Calculations on an O atom (neighbours Ga at 1.81 Å (which has 4 O), Zn at 1.88 Å (4 O), Zn at 1.91 Å (4 O); 2.96 Å from the defect) at an O vacancy (charge +2; the missing O was bonded to 1 Ga and 3 Zn; nearest metals Zn at 2.0 Å, Zn at 2.5 Å, Zn at 2.7 Å, Ga at 2.8 Å and Ga at 3.1 Å) in a-In–Ga–Zn–O with cation ratio In:Ga:Zn = 1:3:6 with LAK on r²SCAN geometries (remark: such values missed their lab check; a learned potential made the glass; includes a lasting rearrangement of the glass; the sign means little, as η is near 1) yield a ¹⁷O NMR quadrupolar coupling parameter C_Q of 3.97 MHz and an asymmetry parameter of the nuclear quadrupole interaction of 0.99.
Calculations on an O atom (neighbours Zn at 1.84 Å (which has 4 O), Zn at 1.91 Å (4 O), In at 2.03 Å (5 O); 2.3 Å from the defect) at an O vacancy holding one H (charge -1; as H on metal; the missing O was bonded to 2 In and 1 Zn; nearest metals In at 1.8 Å, In at 1.8 Å, Zn at 2.0 Å, Ga at 3.0 Å and Ga at 3.4 Å) in amorphous InGaZnO4 quenched at 3 K/ps with HSE06 ΔSCF on r²SCAN geometries (remark: not checked against measurements; a learned potential made the glass; metals trap two of the electrons, and in HSE06 such forms are almost never as stable as charge +1; without the cell's charged background, about 0.2 eV higher per unit of positive charge) yield an O 1s XPS binding energy shift vs. the mean over O atoms in the defect-free film of -0.96 eV.
With r²SCAN-D4//ωB97X-D3(BJ), we obtain for the gas-phase dissociative electron attachment e⁻ + Zn(SiMe3)2 → Zn(SiMe3) + SiMe3⁻ (remark: not checked against measurements) a thermochemical threshold at 0 K of 1.83 eV.
With r²SCAN+rVV10//rev-vdW-DF2, we obtain for a (110) slab of Mo5Si3 (pentamolybdenum trisilicide) (I4/mcm) (outer planes as cut: Si/Mo2/Si2/Mo2 at depths of 0.0/0.1/1.1/2.1 Å, axes: 9.7 × 9.7 × 4.9 Å) (remark: not checked against measurements) a surface energy γ (at mid-range chemical potentials) of 3.04 J m⁻².
With RPBE//rev-vdW-DF2, we obtain for the reaction W(Cp)* + H* → W* + CpH* on W(110) (remark: the saddle is only one stage's, and another may be higher; DFT didn't follow the whole path) a reaction barrier referenced to the separately adsorbed reactants of 2.24 eV.
With r²SCAN+rVV10, we obtain for atomic Cl adsorbed on β-Si3N4(0001) with 6.0 NH2 and 6.0 NH per nm² (coverage 0.67 per nm²) (remark: a self-trapped state could be lower; the gap nearly closes, so it's sensitive to the cell and method) a nonlocal correlation contribution to the adsorption energy (dispersion) of -0.13 eV, a ΔZPE_ads of 0.02 eV and a highest harmonic wavenumber of the adsorbate of 141 cm⁻¹.
With PBEsol, we obtain for tetragonal (P42/nmc) Hf0.5Zr0.5O2 with Gd on 6.25% of the cation sites and compensating vacancies on 1.56% of the O sites (stress-free, one quasi-random Hf15Zr15Gd2O63 cell) (remark: not checked against measurements) a minimum pseudocubic lattice parameter of 5.086 Å, an intermediate pseudocubic lattice constant of 5.094 Å and a longest pseudocubic lattice parameter of 5.159 Å.
Calculations on gaseous Ge(iBu)4 with PBE0-D3(BJ) yield a Ge-C bond length (central atom to ligand) of 1.970 Å, an IAO atomic charge at the Ge center of 0.91 e and a central-atom Ge charge from Bader charge analysis of 1.54 e.
Calculations on the gas-phase dissociation SiH3(OtBu) → SiH3 + OtBu with PBE0-D3(BJ)//ωB97X-D3(BJ) (remark: not checked against measurements) yield a bond dissociation energy (BDE) at 0 K of 4.47 eV.
With r²SCAN+rVV10, we obtain for the reaction SiF4(g) → SiF3* + F* (dissociative adsorption) at the two atoms of one dimer (bare Si and bare Si) on otherwise hydrogen-terminated Si(001)-2×1 surface (lateral cell size 2.36 nm²) a Δμz per cell at the TS relative to the surface before reaction (z along the outward normal) of -0.28 e Å, a transition-state Hirshfeld charge of the reacting fluorine atom of -0.11 e and a change in the cell's outward dipole (with the products adsorbed, from the surface before the step) of -0.34 e Å.
With CCSD(T)//ωB97X-D3(BJ), we obtain for the gas-phase DEA process e⁻ + Rh(SiH3) → Rh + SiH3⁻ (remark: not checked against measurements; a ground state's spin is unsure; an atom's spin-orbit lowering may be too small) a thermochemical threshold at 0 K of 1.47 eV.
Calculations on an isolated Be⁰–Sr⁰ atom pair (most stable electronic state found, E = 0 for the dissociated atoms) with scalar-relativistic MP2 (remark: not checked against measurements) yield an energy relative to the separated atoms at R = 0.35 Å of 962.0 eV, an energy relative to the separated atoms at R = 0.4 Å of 692.7 eV, an energy relative to the separated atoms at R = 0.45 Å of 507.0 eV, an energy relative to the separated atoms at R = 0.5 Å of 378.8 eV, an energy relative to the separated atoms at R = 0.6 Å of 225.8 eV and an energy relative to the separated atoms at R = 0.7 Å of 144.2 eV.
Calculations on Ti on Ir's site in IrAl (Pm-3m) with PBEsol + defect scattering theory (remark: not checked against measurements; may not be converged with the cell's size; spin-orbit coupling would change it; the functionals differ widely) yield a specific residual resistivity (dilute limit) of 16.6 μΩ cm per at.%.
Calculations on the gas-phase reaction SnMe3(acac) → SnMe2(acac) + Me (acac: acetylacetonato) with ωB97M-V//PBE0-D3(BJ) yield a BDE_298 of 281.5 kJ mol⁻¹, a Gibbs free energy of reaction at 298 K and 1 bar of 234 kJ mol⁻¹, a Gibbs free energy of reaction at 500 K and 1 bar of 200 kJ mol⁻¹ and a Gibbs free energy of reaction at 700 K and 1 bar of 167 kJ mol⁻¹.
Calculations on an O atom (bonded to 2 In and 2 Zn; to 2 In and 1 Zn without the defect; 2.79 Å from the defect) at interstitial H (charge -1; as H on metal; nearest metals Ga at 1.6 Å, Zn at 2.5 Å, Ga at 2.7 Å, In at 2.9 Å and In at 3.3 Å) in amorphous In-Ga-Zn oxide (In:Ga:Zn = 1:4:1) with HSE06 on r²SCAN geometries (remark: such values missed their lab check; a learned potential made the glass; usually not the lowest form at this charge; the sign means little, as η is near 1) yield a ¹⁷O NMR quadrupolar coupling parameter C_Q of -3.83 MHz.
Calculations on the He interstitial (He_i) in Mo (molybdenum) (Im-3m) (most stable position, He coordination: 4 Mo) with r2SCAN yield a He vibrational energy ħω (lowest of three modes, frozen host lattice) of 55 meV, a He LVM energy (middle of 3 modes, fixed host) of 61 meV and a highest vibrational mode energy ħω of He (host atoms fixed) of 61 meV.
Calculations on RhF6/RhSi(011) (MnP-type, Si-terminated, axes b < a < c) with r²SCAN+rVV10//rev-vdW-DF2 (remark: the same calculation in rev-vdW-DF2 missed its lab check) yield a ΔE_ads (negative for stable adsorption) of -6.87 eV and an energy of formation from Rh(s), HF(g) and H2(g) of 0.44 eV.
Calculations on the Cu-F pair (Cu on Al's site and F off-centre on a vacant Al site) in Al (Fm-3m) (108-site supercell, 2.40 Å apart, on lattice sites 2.82 Å apart, sharing no host neighbours, F beside 2 Al) with r2SCAN yield a closest F-Al contact of 1.85 Å and an offset Δr(F) from the lattice site of 1.48 Å.
With rev-vdW-DF2, we obtain for c-[C(C(CH2)(CH3))CHCHC(CH3)CHCH] adsorbed on Ru(0001) a shortest C-Ru distance (adsorbate C, surface Ru) of 2.13 Å and a maximum C–C bond distance in the adsorbate of 1.51 Å.
With LDA, we obtain for AlN (wurtzite), Zr content 12.5% of cation sites, compensating cation vacancies 4.17% of cation sites (fully relaxed Al40Zr6N48 supercell, one special quasi-random structure) a √(C33^D/ρ) of 9.10 km/s.
Calculations on AuLi2Sb (F-43m) (geometry optimized at the r²SCAN level) with r²SCAN with spin–orbit coupling (remark: the lattice has imaginary phonons at 295 K in one or more functionals) yield a specific Sharvin conductance, (001) plane of 0.0595 ×10¹⁵ S/m², a specific Sharvin conductance, (110) plane of 0.0594 ×10¹⁵ S/m² and a specific Sharvin conductance, (111) plane of 0.0573 ×10¹⁵ S/m².
Calculations on gaseous AlMe2Br (name: bromodimethylaluminium) with binary-encounter-Bethe (BEB) theory on Hartree-Fock orbitals with an ωB97M-V threshold (remark: not checked against measurements) yield a total ionisation cross section σ_ion for 70 eV electrons of 12.9 Å², a total ionisation cross section σ_ion for 100 eV electrons of 12.1 Å², a total ionisation cross section σ_ion for 200 eV electrons of 9.22 Å², a total ionisation cross section σ_ion for 500 eV electrons of 5.21 Å² and a total ionisation cross section σ_ion for 1000 eV electrons of 3.11 Å².
Calculations on Al0.75Sc0.25N (wurtzite), Y content 16.7% of cation sites ((0001) film, +1% epitaxial strain, one Al28Sc12Y8N48 SQS supercell) with r2SCAN (remark: the same calculation in r2SCAN+rVV10 missed its lab check) yield an ordinary component of the high-frequency dielectric tensor, E ⊥ c of 5.23 and an optical dielectric constant along the c-axis of 5.42.
Calculations on the gas-phase abstraction Ru(EtCp)2 + H → Ru(cyclo[C(CH2CH2)CHCHCHCH])(EtCp) + H2 with PW6B95-D3(BJ)//ωB97X-D3(BJ) (remark: the same calculation in ωB97M-V missed its lab check on activation energies) yield an enthalpy barrier at 298 K with respect to the free reactants on the doublet potential energy surface of 26.0 kJ mol⁻¹.
With scalar-relativistic LDA, we obtain for an isolated pair of neutral Rb and Ba atoms (lowest electronic state found, relative to the separate atoms) (remark: not checked against measurements) an energy relative to the separated atoms at R = 0.8 Å of 606.6 eV, an energy relative to the separated atoms at R = 0.9 Å of 391.0 eV, an energy relative to the separated atoms at R = 1 Å of 264.4 eV, an energy relative to the separated atoms at R = 1.1 Å of 184.0 eV, an energy relative to the separated atoms at R = 1.2 Å of 130.0 eV and an energy relative to the separated atoms at R = 1.3 Å of 92.39 eV.
With r²SCAN with HSE06 band edges + a hydrogenic model with r²SCAN's band mass, we obtain for substitutional Bi on the Zn site (Bi_Zn) in ordered inverse spinel zinc orthostannate (P4122) (substitutional on Wyckoff letter c (multiplicity 4), oxygen coordination number 4, mean neighbour distance 1.99 Å) (remark: spin-orbit coupling matters here, and is left out; the host's gap may be too narrow) a charge-state transition level (+/0) referenced to the VBM of 3.24 eV and a charge-state transition level (+/0) under the CBM of 0.03 eV.
With PBEsol, we obtain for interstitial H in α-Ti (P63/mmc) (in the lowest form on its migration path) (remark: a rival form or path lies close; this method missed its lab check) an algebraically smallest eigenvalue of Pij, the elastic dipole tensor (positive if the crystal expands) of 1.2 eV, a median of the three elastic dipole tensor eigenvalues (positive when the crystal tends to expand) of 1.2 eV and a largest principal value of the elastic dipole tensor (positive for lattice expansion) of 1.5 eV.
With r²SCAN with HSE06 band edges, we obtain for interstitial B in cubic Sc2O3 (Ia-3) (in the growth that favours it most, with chemical potentials relative to the elements of -0.09 eV for B) (remark: a lower state may be missing; not checked against measurements) a ΔEf(q = +3) with the Fermi energy at the VBM of -8.41 eV, a ΔEf(q = +2) with the Fermi energy at the VBM of -4.05 eV, a ΔEf(q = +1) with the Fermi energy at the VBM of -0.33 eV, a ΔEf(q = 0) with the Fermi energy at the VBM of 4.06 eV, a ΔEf(q = -1) with the Fermi energy at the VBM of 8.67 eV and a midgap formation energy of 0.13 eV.
Calculations on an O atom (bonded to 2 In and 1 Zn at 1.93 to 2.08 Å) in amorphous In-Zn oxide (In:Zn = 1:1) (defect-free, quenched sample 3) with r2SCAN (remark: such values missed their lab check; a learned potential made the glass) yield a ¹⁷O NMR quadrupolar coupling parameter C_Q of 3.91 MHz and an asymmetry parameter of the nuclear quadrupole interaction of 0.49.
With r2SCAN, we obtain for the Al-vacancy pair (Al_Zr–V_O) in monoclinic zirconia (P21/c) (minimum-energy configuration at every charge state) (remark: its two charges lie on unlike sites or axes; not checked against measurements) a charge-state transition level (0/-) referenced to the VBM of 3.81 eV, a pressure coefficient of the (0/-1) transition level relative to the valence band maximum of -8 meV/GPa and a pressure coefficient of the depth of the (0/-1) charge transition level below the conduction band edge of 8 meV/GPa.
With RPBE, we obtain for regular Zn-O bond near the a-HfO2/a-InGaZn4O7 interface (0.2 Å into the amorphous HfO2 from interface 1, total charge 0, reaction: among the atoms of Zn-O + H2O, a step that breaks O-Hf and O-H and forms Ga-O, Zn-O, Zn-O, O-Hf and O-H) (remark: one path at one site in one model; a more direct path may be much lower; not checked against measurements) an energy barrier from the initial state to the transition state of 0.61 eV.
Calculations on vapor-phase HfCl2(OH)2 splitting into neutral HfCl2(OH) and OH fragments with r²SCAN-D4//ωB97X-D3(BJ) (remark: not checked against measurements) yield a bond dissociation energy (BDE) at 0 K of 5.62 eV.